Computed values

crystal & case & theory & remark & result \\
\hline
4H-SiC(0001) with an overlayer of Al₂O₃ & O atom (bonded to 1 H at 0.97 Å, 1 Si at 1.73 Å and 1 Al at 1.93 Å; bonded to the added H; 0.8 Å into the amorphous Al2O3 from the interface at the Si face (0001) of 4H-SiC) at interstitial H (charge +1; 1.2 Å into the amorphous Al2O3 from the interface at the Si face (0001) of 4H-SiC) in a stack & r2SCAN ΔSCF on HSE06 geometries & atoms' shifts narrowly missed their lab check; one small model of the interface & O 1s binding energy shift with respect to the same atom without the defect 3.70 eV \\
amorphous In-Zn oxide (In:Zn = 1:2) & O atom (of a hydroxyl; neighbours Zn at 2.01 Å (which has 3 O), In at 2.12 Å (5 O), In at 2.62 Å (7 O); H at 0.993 Å; 0.99 Å from the defect) at an O vacancy holding two H (charge +2; as one H on metal and a hydroxyl; the missing O was bonded to 1 In and 3 Zn; nearest metals Zn at 1.9 Å, Zn at 2.0 Å, In at 2.2 Å, Zn at 2.2 Å and Zn at 2.8 Å) & HSE06 ΔSCF on r2SCAN geometries & a learned potential made the glass; without the cell's charged background, about 0.2 eV higher per unit of positive charge & O 1s core-level shift (CLS) from the mean O binding energy in the pristine film 1.36 eV \\
HfO₂/SiO₂ on Si₀.₇₅Ge₀.₂₅(001) pseudomorphically strained to Si & O atom (bonded to 2 Si at 1.63 to 1.65 Å with an angle of 137°; 2.5 Å from the defect's centre; at the Si0.75Ge0.25/SiO2 interface at the channel's lower face) at interstitial H (charge -1; 1.3 Å into the amorphous SiO2 from the Si0.75Ge0.25/SiO2 interface at the channel's lower face) in a stack & PBEsol ΔSCF on HSE06 geometries & atoms' shifts narrowly missed their lab check; one small model of the interface; the alloy is an ordered stand-in & O 1s binding energy shift with respect to the same atom without the defect -0.35 eV; O 1s ΔBE, initial-state part (with defect minus without, same atom) -0.31 eV; core-hole screening contribution to the O 1s shift with respect to the same atom in the absence of the defect -0.04 eV \\
amorphous Hf0.5Zr0.5O2 on amorphous SiO2 & O atom (bonded to 2 Si at 1.71 to 1.76 Å and 1 Zr at 2.16 Å; 1.5 Å from the defect's centre; 0.7 Å into the amorphous SiO2 from the interface) at an O vacancy (charge +2; 0.3 Å into the amorphous Hf0.5Zr0.5O2 from the interface) in a stack & PBEsol ΔSCF on HSE06 geometries & atoms' shifts narrowly missed their lab check; one small model of the interface; includes a wider rearrangement of the stack; atoms move off their sites & O 1s binding energy shift with respect to the same atom without the defect 3.19 eV; O 1s ΔBE, initial-state part (with defect minus without, same atom) 2.88 eV; core-hole screening contribution to the O 1s shift with respect to the same atom in the absence of the defect 0.31 eV \\